Crystal	Space group	Case	Theory	Remark	Result
Ge5Si7C4	Pm	-	HSE06	doubtful	theoretical band gap Eg 0.3 eV
hexagonal PdCeSi	P6₃/mmc	-	PBEsol	-	elastic tensor component C44 40.43 GPa; Hill-averaged Poisson ratio 0.338; vL (polycrystal) 4.614 km s⁻¹; shear sound speed (polycrystalline) 2.280 km s⁻¹; Debye temperature (elastic) 281.5 K
orthorhombic SnCs₂F₂Br₂Cl₂	Fmmm	-	PET-MAD-S 1.6 (machine-learned potential)	-	minimum optical phonon frequency ω_min at the Γ point (imaginary modes negative) -32.23 1/cm
monoclinic ReMoTiSe₆	Cm	-	r2SCAN+rVV10	-	theoretical band gap Eg 0.0 eV
CuNbO3	P21/c	+2% biaxial strain in the (001) plane, other dimensions held	HSE06	-	energy at which optical absorption first reaches 10 per micrometre 2.325 eV; reflectance (589 nm) 28.25 %; refractive index at 589 nm 3.268; imaginary part of the refractive index at 589 nm 0.058; refractive index at 193 nm 2.521; imaginary part of the refractive index at 193 nm 1.279
LaCo2Ga	P63/mmc	-	r²SCAN	-	formation energy from the elements -0.3 eV per atom
Ti6PtAl2	P-62m	-	r²SCAN	-	atomic volume 17 A^3/atom
LaNi4Co	Cmmm	-	PBEsol+DMFT	-	theoretical band gap Eg 0.0 eV
ZrMo2SnS8	P2/m	at 4 GPa	GFN1-xTB (tight binding)	-	atomic volume 17 A^3/atom
rhombohedral AsInS₂	R3m	-	HSE06	-	formation energy from the elements -0.1 eV per atom
monoclinic ordered GaP₀.₅As₀.₅	Cm	+1% biaxial strain in the (010) plane	r²SCAN	-	lattice parameter a 13.16 Å; unit-cell parameter b 3.911 Å; cell length c 6.875 Å; ρ_calc 4.677 g/cm³; mean nearest-neighbour distance 2.397 Å; minimum distance from As to its nearest neighbors 2.441 Å
orthorhombic VTiO₄	Pmc2₁	-	r²SCAN	-	Debye temperature (elastic) 566.7 K